PET-MAD-S 1.6 (machine-learned potential) predicts that ordered YP0.2As0.8 [No. 71] has an atomic volume of 24.3 A^3/atom. DFT (PBEsol) predicts that La2AgAs2O [C2/m] (+0.8% uniaxial strain along [001]) has an atomic volume of 21.7 A^3/atom.